First-principles data

ωB97X-D3(BJ) run on gaseous Mo(iPr)F5⁻, doublet, anion of: pentafluoro(isopropyl)molybdenum finished: maximum F–Mo–F valence angle = 174 degrees
ωB97X-D3(BJ) run on gaseous Mo(iPr)F5, name: pentafluoro(isopropyl)molybdenum finished: maximum F–Mo–F valence angle = 149 degrees
ωB97X-D3(BJ) run on gaseous MoMeF5, name: pentafluoro(methyl)molybdenum finished: maximum F–Mo–F valence angle = 141 degrees